* (100)-oriented freestanding β-Ga2O3 (C2/m) film 6 cation layers thick, orientation referred to a 12.2 Å × 3.0 Å × 5.8 Å cell, 2×1 periodic cell, after adsorption of 5 H2O per 35 Å² on each face: PBEsol on r2SCAN+rVV10 geometries (remark: not checked against measurements) formation energy relative to the bulk β (C2/m) phase and gas-phase H2O at 0 K -199.5 meV per cation